Calculated properties

## CeHfO4 (C2/c)
r2SCAN results
elastic shear modulus: 69.7 GPa
E: 181 GPa

## Be₉C₃N₂ (Pnnm)
r2SCAN results
elastic shear modulus: 196 GPa
E: 446 GPa

## Ga₁₃Cs₃As₁₀ (R3̄)
r2SCAN+rVV10 results
elastic shear modulus: 39 GPa
E: 94 GPa

## SrZr4N5 (R-3m)
PBEsol results
elastic shear modulus: 143 GPa
E: 352 GPa

## TiAgGe2 (P-1)
r2SCAN results
elastic shear modulus: 38 GPa
E: 101 GPa

## Co2CrN3 (Imm2)
r2SCAN results
elastic shear modulus: 52 GPa
E: 141 GPa

## CsSc7Ir6Pt2Al3Te2 (Pmmm)
r2SCAN results
elastic shear modulus: 43 GPa
E: 108 GPa

## SrBa₃Te₂Se₂ (Pm)
r2SCAN+rVV10 results
elastic shear modulus: 22 GPa
E: 55 GPa

## Ta₁₁Hf₂Mg₂Na (P4/mmm)
r2SCAN results
elastic shear modulus: 41 GPa
E: 107 GPa

## W₂Y₂La₂CaO₁₂ (C2/m)
r2SCAN results
elastic shear modulus: 59 GPa
E: 154 GPa

## CdSr₂₃Si₈O₄₀ (P4)
r2SCAN results
elastic shear modulus: 49 GPa
E: 113 GPa

## Ru₇Ba₈O₂₄ (P3̄m1)
r2SCAN results
elastic shear modulus: 52 GPa
E: 134 GPa